Computed values

When Al2MnCu (space group P4/mmm) is calculated with optB88-vdW (remark: doubtful: it includes the strain energy of another functional's geometry), the ΔEf is -0.22 eV atom⁻¹.
When a sheet of SnMoS2Se2 (space group Pm) (1 layer) is calculated with PBE+D3(BJ), the vacuum work function is 5.70 eV.